First-principles data

According to ωB97M-V/SMD//B3LYP-D4 with 12 explicit outer waters, the one-electron reduction of aqueous [WOCl2(OH)(H2O)2] to [WCl2(OH)3(H2O)]⁻ (remark: the method's mean absolute error on like measurements is 0.19 V) has a standard reduction potential vs SHE of -0.72 V.